DFT results

Within r2SCAN+U, Rb2MoF6 in #36 is found to have a formation energy per atom of -2.99 eV atom⁻¹.